Simulation summary

Q: What does r2SCAN meta-GGA give for SrGaAlS4 [P4/nbm]?
A: The rms displacement along one axis at 0 K (Sr) is 0.048 Å, the rms displacement along one axis at 0 K (Ga) is 0.044 Å, the rms displacement along one axis at 0 K (Al) is 0.052 Å and the rms displacement along one axis at 0 K (S) is 0.053 Å.

Task: estimate the r2SCAN meta-GGA result for Si3As4 [P-43m].
Answer: rms displacement along one axis at 0 K (Si) 0.049 Å and rms displacement along one axis at 0 K (As) 0.042 Å